Calculated properties

Within optB88-vdW, a 2D form of 1T-SSeSn (thickness 1 layer) (remark: doubtful) is found to have an ionization potential (IP) of 6.5 eV. Within PET-OMat-S (machine-learned potential), the (11-20) surface of Pb5Se4Te (R-3m) (6.5 Å film) is found to have a specific surface energy of 0.5 J/m². Within MACE-MPA-0 (machine-learned potential), V_Si (q = 0) in GeMoSi (I4mm, #107) (27-atom supercell, referenced to the pure elements) is found to have a formation energy of 1.3 eV. Within GGA-PBEsol, L21 AlCrFe₂(110) (7.9 Å thick film) (remark: doubtful) is found to have an electron work function of 5.0 eV.